Computed values

## hexagonal AuTi$_2$N [P6$_3$/mmc, No. 194]
the RPA on formation and cohesion (on r2SCAN's orbitals) results
cohesive energy by the RPA: 5.40 eV per atom

## tetragonal Co$_5$Li$_2$GeB$_2$ [P4/mbm, No. 127]
r2SCAN results
energy of formation: -0.09 eV per atom

## Na2Ti4O9 [C2/m]
r2SCAN+U results
density: 3.42 g/cm³
energy above competing phases: 32 meV/atom

## orthorhombic Al$_2$MgSiN$_4$ [Pmn2$_1$, No. 31]
DD-r2SCANH results
excess of the least direct gap over the band gap by DD-r2SCANH: 0.14 eV

## tetragonal ordered In$_{0.5}$Al$_{0.5}$Bi [I$\bar{4}$2d, No. 122]
r2SCAN results
bulk modulus: 40 GPa

## AgCrO4 [P-1]
r2SCAN+U results
shear modulus: 18 GPa
Young's modulus: 45 GPa

## orthorhombic Nb$_3$SiC [Cmcm, No. 63]
r2SCAN results
shear modulus: 124 GPa
Young's modulus: 316 GPa

## RbN2 [Immm], (010) surface
r2SCAN results
surface energy: 0.22 J/m²

## Sc2MoO4(TeO3)2 [P21/c]
r2SCAN results
density: 4.97 g/cm³
energy above competing phases: 13 meV/atom
cohesive energy: 5.40 eV/atom

## orthorhombic Al$_3$Tb$_2$Ge$_4$ [Cmce, No. 64]
r2SCAN results
remark: 4f moments left out
net moment: 0.00 μB per atom

## cubic Sn$_7$Fe$_3$ [Im$\bar{3}$m, No. 229]
r2SCAN results
bulk modulus: 58 GPa

## tetragonal SnCd$_2$SiP$_4$ [I$\bar{4}$, No. 82]
r2SCAN+rVV10 results
shear modulus: 36 GPa
Young's modulus: 92 GPa

## stannite Cu2ZnSiS4 [I-42m]
HSE06 results
calculated least direct gap: 2.55 eV
lab value: Cu2ZnSiS4 (wurtz-stannite, Pmn21): smallest direct gap 3.32 eV (300 K)

## tetragonal In$_3$AgSb$_2$Te$_2$ [P$\bar{4}$m2, No. 115]
HSE06 results
calculated band gap: 0.44 eV

## monoclinic Al$_4$BaSe$_7$ [Pc, No. 7]
r2SCAN results
shear modulus: 16 GPa
Young's modulus: 40 GPa

## rankinite (Ca$_3$Si$_2$O$_7$)
r2SCAN results
density: 2.98 g/cm³
energy above competing phases: 5 meV/atom
cohesive energy: 6.26 eV/atom
lab value: density 2.96 g/cm³ (rankinite)